First-principles data

Formula  Case  Method  Remark  Magnitude of the vacuum-level offset between the two faces [eV]
a free-standing (001) film of 6 cation layers cut from tetragonal (P42/nmc) Hf0.5Zr0.5O2  indexed on a 3.6 × 3.6 × 5.2 Å cell, Hf and Zr in alternate planes, with 1 × (O replaced by NH) on each face per 26 Å² cell  HSE06 on r²SCAN+rVV10 geometries  not checked against measurements; it may have no barrier to the lower form; sensitive to the arrangement of H; only metastable  0.00